First-principles data

When O2SnZn in P4mm is calculated with SevenNet-0+D3(BJ) (machine-learned potential) (remark: doubtful: it relaxed to a cell whose proportions differ from the given one's by over 8%), the volume is 15.1 Å³ per atom.